DFT results

Crystal; Symmetry; Theory; Remark; Result
K2ThSb2; P-3m1; r2SCAN; -; E_form -0.8 eV per atom
orthorhombic Rb4BiAsSb4; Fmm2; PET-MAD-S 1.6 (machine-learned potential); "doubtful: it relaxed to a cell whose proportions differ from the given one's by over 8%; without LO-TO splitting"; top zone-centre optical mode 219 1/cm